At the MACE-MPA-0+D3(BJ) (machine-learned potential) level, a sheet of Sb4SeTe5 (space group P2/m) (2 layers) shows a cleavage energy E$_{cl}$ of 0.48 J/m2. At the r2SCAN+D3(BJ) level, a nanosheet of ReWTe$_{4}$ (space group P$\bar{1}$) (1L) shows a cleavage energy E$_{cl}$ of 0.42 J/m2. According to rev-vdW-DF2, a sheet of NbPo2H (space group R3m) (3 layers) has a cleavage energy E$_{cl}$ of 0.39 J/m2. At the rVV10 level, a nanosheet of TlLaI (space group P$\bar{3}$m1) (1L) shows a cleavage energy E$_{cl}$ of 0.27 J/m2. According to rev-vdW-DF2, a nanosheet of SnTi$_{2}$ZrSe$_{8}$ (space group P2/m) (2-layer-thick film) has a cleavage energy E$_{cl}$ of 0.37 J/m2. At the r2SCAN+D3(BJ) level, a nanosheet of InSiTe$_{3}$ (space group C2/m) (1L) shows a cleavage energy E$_{cl}$ of 0.27 J/m2. According to HSE06+D3, a nanosheet of AlAuClBr$_{3}$ (space group P1) (2-layer-thick film) has a cleavage energy E$_{cl}$ of 0.15 J/m2. According to HSE06+D3, a nanosheet of Sn$_{3}$ZrS$_{7}$Se (space group Pm) (1L) has a cleavage energy E$_{cl}$ of 0.21 J/m2.